Calculated properties

We ran LAK on r²SCAN geometries on an In atom (bonded to 6 O; 3.67 Å from the defect) at an O vacancy holding two H (charge 0; as two H on metals; the missing O was bonded to 1 In and 2 Ga; nearest metals In at 1.9 Å, Ga at 2.0 Å, Ga at 2.5 Å, Ga at 3.2 Å and Ga at 3.6 Å) in a-InGaZnO (In:Ga:Zn = 2:3:1) (remark: such values missed their lab check, which had only other elements; a learned potential made the glass; includes a lasting rearrangement of the glass) and found that its ¹¹⁵In C_Q is 189 MHz. When an unbroken Si-O bond near the HfO$_{2}$/SiO$_{2}$/Si$_{0.75}$Ge$_{0.25}$(001) interface (Si$_{0.75}$Ge$_{0.25}$ strained to Si) (1.7 Å into the amorphous SiO2 from interface 1, the upper (001) face of Si0.75Ge0.25 against SiO2, total charge 0, reaction: among the atoms of Si-O + H2O, a step that breaks Hf-O and O-H and forms O-H and Si-O) is calculated with r2SCAN (remark: one path at one site in one model; an end point may not be fully relaxed; not checked against measurements), the energy of the final state relative to the initial state is 2.39 eV. We ran r2SCAN on a Ga atom (bonded to 4 O; 2.46 Å from the defect) at interstitial H (charge -1; as a hydroxyl; nearest metals Ga at 2.5 Å, Zn at 2.6 Å, Zn at 2.7 Å, Zn at 2.8 Å and Ga at 2.8 Å) in amorphous Ga-Zn oxide (Ga:Zn = 1:2) (remark: such values missed their lab check; a learned potential made the glass; metals trap two of the electrons, and in HSE06 such forms are almost never as stable as charge +1) and found that its C_Q (e²qQ/h) of ⁷¹Ga is 19.2 MHz and its η (EFG) is 0.70. We ran r²SCAN+rVV10 on a single Ga adatom on bare AlN(10-10) and found that its shortest distance to an N atom at the most stable adsorption site is 2.07 angstrom, its z$_{ad}$ − z$_{top}$(clean) at the lowest-energy site is 1.86 angstrom, its Bader charge at the most stable site is 0.19 e and its abs(μ$_{spin}$) on the adatom (Hirshfeld, lowest site) is 0.48 μB. We ran HISS + transition-state theory with r²SCAN prefactors on H_i in a-In-Al-Zn-O (In:Al:Zn = 3:1:2) (154-atom sample no. 3) (remark: a learned potential made the glass; the activation energy is too high, to judge by measurements on In-Ga-Zn oxides) and found that its base-10 logarithm of the defect diffusivity in cm²/s at 100 °C in the +1 charge state is -22.1, its base-10 logarithm of the defect diffusivity in cm²/s at 200 °C in the +1 charge state is -17.5, its base-10 logarithm of the defect diffusivity in cm²/s at 300 °C in the +1 charge state is -14.5 and its base-10 logarithm of the defect diffusivity in cm²/s at 400 °C in the +1 charge state is -12.4. When a surface O atom (bonded to 2 Al, and to N of the adsorbate; accepting an H bond from O; level with the adsorbate-free surface's top heavy atom) beside reacted atomic N (turned into NH (with H from the slab, on O)) on (0001)-oriented α-Al$_{2}$O$_{3}$ with its surface hydroxylated to 15.3 bridging OH per nm² (coverage 0.73 per nm²) is calculated with r²SCAN+rVV10 (remark: other products may be lower), the minimum O–Al bond length is 1.85 angstrom, the longest O–Al bond length is 1.96 angstrom, the bond length between surface O and adsorbate N is 1.35 angstrom and the accepted H-bond length (H···acceptor, O donor) is 2.20 angstrom. We ran r2SCAN on an O atom (bonded to 2 Ga and 1 Zn; 2.84 Å from the defect) at an O vacancy (charge 0; the missing O was bonded to 1 In, 1 Ga and 1 Zn; nearest metals Ga at 1.7 Å, In at 1.8 Å, Zn at 1.9 Å, Ga at 3.7 Å and In at 4.0 Å) in amorphous In-Ga-Zn oxide (In:Ga:Zn = 1:2:1) (remark: not checked against measurements; a learned potential made the glass; with the core hole its sign may differ) and found that its initial-state O 1s core-level shift (CLS) from the mean O binding energy in the defect-free film is -0.26 eV and its O 1s binding energy shift in the initial-state approximation, relative to the same atom without the defect is 0.11 eV. We ran HSE06 on a substitutional Ag dopant in diamond cubic Si (charge +1, spin 1, about Cs symmetry, nucleus: Si with 4 Si at 2.35 to 2.36 Å, 5.84 Å from the atom with the most spin, mean of 4 alike) (remark: the ground state is unsure; the isotropic part lacks core polarization) and found that its ²⁹Si isotropic hyperfine coupling constant is -3.22 MHz and its ²⁹Si anisotropic hyperfine parameter b (with A∥ = a + 2b) is -1.06 MHz. We ran r2SCAN on an In atom (bonded to 5 O and 1 H; to 5 O without the defect; 2.24 Å from the defect) at an O vacancy holding one H (charge +1; as H on metal; the missing O was bonded to 3 In; nearest metals In at 2.0 Å, In at 2.0 Å, In at 2.2 Å, Zn at 3.3 Å and In at 3.6 Å) in a-InZnO (In:Zn = 5:1) (remark: not checked against measurements; a learned potential made the glass; without the cell's charged background, about 0.2 eV higher per unit of positive charge; with the core hole its sign may differ) and found that its initial-state In 1s core-level shift (CLS) from the mean In binding energy in the defect-free film is 0.93 eV and its In 1s binding energy shift in the initial-state approximation, relative to the same atom without the defect is 0.71 eV. We ran ωB97X-D3(BJ) on the transition state of the gas-phase protolysis Sc(MeCp)3 + CH3OH → Sc(CH3O)(MeCp)2 + MeCpH (singlet path; MeCpH: 1-methylcyclopentadiene) and found that its bond-forming H···C distance is 1.35 angstrom and its Mayer bond order of the incipient H···C bond is 0.53. We ran r2SCAN on a substitutional C impurity at the O site neighboring a substitutional La impurity at the Hf site in ordered Hf$_{0.5}$Zr$_{0.5}$O$_{2}$ (Pc, monoclinic) (an ordered alloy, in its lowest form at each charge) (remark: the pair may not be bound; not checked against measurements) and found that its relaxation volume in charge state -3 with the Fermi level at the valence band maximum is 25.2 Å³, its relaxation volume (charge state -3, electron reservoir at the CBM) is 18.9 Å³, its formation energy shift per percent of tensile biaxial (001) strain, q = -3, at E$_{F}$ = E$_{V}$ is -412 meV/% and its slope of defect formation energy vs. tensile strain, uniaxial stress along [100], charge -3, Fermi level at the valence band edge is -49 meV/%. We ran r²SCAN+rVV10 on the reaction O-AlMeCl* + NH3 → O-AlMe(NH2)* + HCl (co-reactant's ligand exchange; following O-H* + AlMe2Cl → O-AlMeCl* + CH4; the grafted Al is bonded to one O and one OH of the surface) on α-cristobalite SiO$_{2}$(101) surface with 4.9 single silanol groups/nm² (1.63 nm² cell) (remark: not checked against measurements) and found that its E(separated products) − E(separated reactants) at the best site found is 0.81 eV. We ran r2SCAN on Ti at the coincidence interface of Ir(111) with N-terminated WC-type TaN(0001) (one solute atom per 1.02 nm², matched at 16:13 surface cells, rotated by 13.9°, TaN strained by 2.7% and 2.7%) (remark: this method missed its lab check; an idealized interface, with no sites tried inside the TaN; the fracture surfaces are metastable) and found that its effect of solute on work of separation, per solute atom, Rice-Wang (positive = cohesion-enhancing, negative = embrittling), Ir-side fracture surface carrying the solute is 0.21 eV and its areal change in interface separation energy caused by the solute, solute left on the Ir surface is 0.03 J m⁻². We ran r²SCAN ΔSCF on a substitutional O impurity at the P site neighboring a substitutional O impurity at the P site in zinc-blende GaP (F$\bar{4}$3m, cubic) (charge +2, atom: P with 4 Ga at 2.35 to 2.43 Å, 3.7 Å from the defect) (remark: such values missed their lab check, which had only other elements; one k-point can split like atoms by about 0.3 eV) and found that its P 2p core-level shift relative to the perfect crystal is 0.59 eV, its P 2p BE shift due to initial-state effects, relative to the perfect lattice is 0.63 eV and its screening contribution to the P 2p binding-energy shift with respect to the pristine crystal is -0.04 eV. We ran binary-encounter-Bethe (BEB) theory on G0W0 levels//ωB97X-D3(BJ) on gaseous RhH(chd) (name: (1,3-cyclohexadiene)hydridorhodium) (remark: not checked against measurements) and found that its total electron-impact ionization cross section at 8 eV is 0.0943 Å², its total electron-impact ionization cross section at 10 eV is 1.26 Å², its total electron-impact ionization cross section at 12 eV is 2.83 Å², its total electron-impact ionization cross section at 15 eV is 5.77 Å², its total electron-impact ionization cross section at 20 eV is 10.8 Å² and its total electron-impact ionization cross section at 30 eV is 17.7 Å². When a 4-atom Sb cluster on TiN(111) terminated by a complete O layer at the positions of the next N layer (lowest form found, unreacted with the surface) is calculated with RPBE (remark: the same calculation in r2SCAN+rVV10 missed its lab check; an idealized termination), the per-atom dissociation energy of the supported cluster into isolated adatoms is 1.91 eV, the single-atom removal energy, referenced to an isolated adatom on the surface is 2.88 eV, the binding energy per atom relative to free atoms (positive = bound) is 2.13 eV and the reaction energy for dissociation into adsorbed fragments of 2 and 2 atoms is 3.55 eV.